{"formula": "HoRh2B2C", "sg": "I4/mmm", "case": "(100) surface, 3.7 Å film", "xc": "r2SCAN meta-GGA", "remark": "not the ground state", "spin polarization ratio near the Fermi energy [%]": -43.54, "maximum spin magnetic moment on a single atom [Bohr magnetons]": 3.784}
{"formula": "Ta13 W3", "sg": "No. 38", "case": "neutral missing Ta atom (site 3 of 7), cell size N_atoms = 32", "xc": "DFT (PBEsol)", "density of states N(E) averaged over approximately EF ± 0.4 eV [states/eV per atom]": 1.071}
{"formula": "Mg14ZnGa", "sg": "P-6m2", "case": "neutral H interstitial, 48-atom cell, from the pure elements", "xc": "r2SCAN-L", "remark": "doubtful: it includes the strain energy of another functional's geometry", "ΔEf [eV]": 0.21}
{"formula": "Ca4 In1 Pd1", "sg": "No. 15", "case": "(100) facet, thickness t = 8.5 Å", "xc": "HSE06 hybrid DFT", "remark": "doubtful: it includes the strain energy of another functional's geometry", "γ_surf [J/m2]": 0.56}
{"formula": "Br1 I2 Na3", "sg": "No. 71", "case": "(100) facet, thickness t = 11.0 Å", "xc": "r2SCAN meta-GGA", "γ_surf [J/m2]": 0.26}
{"formula": "Mo3 N4 Zr3", "sg": "No. 155", "case": "vanadium substitutional on Zr, 1 of 12 replaced", "xc": "HSEsol", "density of states N(E) averaged over approximately EF ± 0.4 eV [states/eV per atom]": 0.376}
{"formula": "B6 Y1", "sg": "No. 221", "case": "Pt substitutional on Y, 1 of 4 replaced", "xc": "HSE06 hybrid DFT", "remark": "doubtful: it includes the strain energy of another functional's geometry", "substitutional energy [eV]": 4.52}
{"formula": "L21 ScPd2In", "xc": "WC", "density of states N(E) averaged over approximately EF ± 0.2 eV [states/eV per atom]": 0.501, "Fermi velocity averaged over the Fermi surface [10⁵ m/s]": 6.368}
{"formula": "IrCo2", "sg": "P-6m2", "case": "(11-20) surface, 3.9 Å film", "xc": "HSE06 hybrid DFT", "remark": "not the ground state; doubtful: the run may have ended in a false, metastable or unconverged electronic or spin state", "net magnetic moment μ [μ_B/atom]": 1.49}
{"formula": "Pd1 Sc1 Sn1", "sg": "No. 189", "xc": "PET-OMAD-S (machine-learned potential)", "Hill-averaged shear modulus GH [GPa]": 46.81, "polycrystalline Young's modulus (Hill) [GPa]": 123.0, "C11 [GPa]": 187.5, "C12 [GPa]": 77.99, "C13 [GPa]": 92.44, "C33 [GPa]": 116.6}
{"formula": "Cr1 Hf1 Si1", "sg": "No. 62", "case": "(001) facet, thickness t = 11.7 Å", "xc": "DFT (PBEsol)", "γ_surf [J/m2]": 2.77}
{"formula": "Cl6 Ir1 Mg1 Rb1", "sg": "No. 149", "case": "neutral missing Cl atom, cell size N_atoms = 27", "xc": "TASK", "total spin moment ms of the cell [Bohr magnetons]": 0.997, "maximum spin magnetic moment on a single atom [Bohr magnetons]": 0.763}
{"formula": "Sc5Co4Sn", "sg": "P4/mmm", "case": "(110) surface, 8.7 Å film", "xc": "r2SCAN meta-GGA", "density of states N(E) averaged over approximately EF ± 0.2 eV [states/eV per atom]": 0.537, "spin polarization ratio near the Fermi energy [%]": -16.96}
{"formula": "C1 Ga2 Nb3", "sg": "No. 213", "xc": "DFT (PBEsol)", "B0 [GPa]": 204}
{"formula": "RbFeO6I", "sg": "P312", "case": "(11-20) surface, 10.1 Å film", "xc": "HSE06 hybrid DFT", "net magnetic moment μ [μ_B/atom]": 0.33}
{"formula": "Ge1 Mn2 S4", "sg": "No. 227", "case": "neutral antisite Ge on the Mn sublattice, cell size N_atoms = 28", "xc": "PBEsol+DMFT", "largest local d moment surviving at long times in the paramagnet [Bohr magnetons]": 4.485, "max. d-shell μ_inst [Bohr magnetons]": 4.531}
{"formula": "Hg7 S1 Te6", "sg": "No. 119", "case": "Cu substitutional on Hg (site 4 of 4), 1 of 14 replaced", "xc": "DFT-LDA", "substitutional energy [eV]": 0.38}
{"formula": "C3 Hf1 Mo1 Ta2", "sg": "No. 160", "case": "(11-20) facet, thickness t = 6.2 Å", "xc": "r2SCAN meta-GGA", "density of states N(E) averaged over approximately EF ± 0.2 eV [states/eV per atom]": 0.576}
{"formula": "B6 Fe1 Ni5", "sg": "No. 38", "case": "neutral missing B atom (site 2 of 4), supercell size: 36 atoms, reference: pure elements", "xc": "DFT (PBEsol)", "ΔEf [eV]": 0.32}
{"formula": "HfSSe", "sg": "P1", "case": "As substituting for Se (site 1 of 5), 1 in 10", "xc": "HISS", "remark": "doubtful", "total spin moment ms of the cell [Bohr magnetons]": 1}
{"formula": "As1 S5 Sc6", "sg": "No. 12", "xc": "DFT (PBEsol)", "density of states N(E) averaged over approximately EF ± 0.4 eV [states/eV per atom]": 0.477, "Hill-averaged shear modulus GH [GPa]": 60.29, "polycrystalline Young's modulus (Hill) [GPa]": 152.1, "ν_VRH": 0.261, "speed of sound (longitudinal, polycrystalline) [km/s]": 6.837, "transverse elastic wave velocity in the polycrystal [km/s]": 3.887}
{"formula": "Cd1 Mg1 Se4 Zn2", "sg": "No. 121", "case": "Br substitutional on Se, 1 of 16 replaced", "xc": "DFT (PBEsol)", "substitutional energy [eV]": 0.96}
{"formula": "Bi1 Cd1 Cl1 S2", "sg": "No. 12", "case": "(100) facet, thickness t = 12.7 Å", "xc": "DFT (PBEsol)", "theoretical direct band gap [eV]": 0.814}
{"formula": "Ti2WSi2", "sg": "P4/mbm", "xc": "HSE06 hybrid DFT", "density of states N(E) averaged over approximately EF ± 0.2 eV [states/eV per atom]": 0.283}